We ran r²SCAN on YAg2Zn [C2/c] and found that its calculated electronic band gap is 0.0 eV. When CdI2-type NiO2 (input structure in space group P-3m1) is calculated with HSE, the calculated direct gap E_g,dir is 2.537 eV. When ZnMg4SSe4 [P1] is calculated with r²SCAN, the average volume per atom is 25 Å3/atom. When Fe7Sc2 [C2/m] is calculated with PET-OMat-S (machine-learned potential), the G_H is 48.62 GPa, the modulus of elasticity (Hill average) is 126.2 GPa, the Hill-averaged Poisson ratio is 0.298, the polycrystalline longitudinal sound velocity is 5.048 km s⁻¹, the polycrystalline shear wave velocity is 2.707 km s⁻¹ and the elastic-constant Debye temperature T_D is 379.2 K. We ran SCAN+rVV10 on Pt7Co2 [P-31m] and found that its net magnetization is 0.6 μB/atom. We ran PBEsol+SOC on MnMg2Br6 [R-3] and found that its net magnetization is 0.6 μB/atom. We ran rev-vdW-DF2 on VMo2Se6 [C2/m] and found that its average volume per atom is 21 Å3/atom. When Pd2Sr2TeSeO12 [C2] is calculated with GGA-PBEsol (remark: without LO-TO splitting), the highest Γ-point phonon frequency is 668 cm⁻¹. We ran HSE on anticotunnite Li2O (at p = 4 GPa) and found that its longest O–neighbour distance in the first coordination sphere is 2.055 Å and its relative volume variation is -4.394 %. We ran PET-MAD-S 1.6 (machine-learned potential) on SnZn2Pb2Se5 [R3m] (remark: doubtful: it relaxed to a cell whose proportions differ from the given one's by over 8%) and found that its lowest optical phonon frequency at Γ (imaginary shown as negative) is -25.54 cm⁻¹. When Hf2N2Se [P63/mmc] (biaxially strained by -1.6% in the (0001) plane) is calculated with LDA, the calculated direct gap E_g,dir is 1.863 eV. When AuLa3N3 [P4/mmm] is calculated with vdW-DF-C09, the average volume per atom is 18 Å3/atom.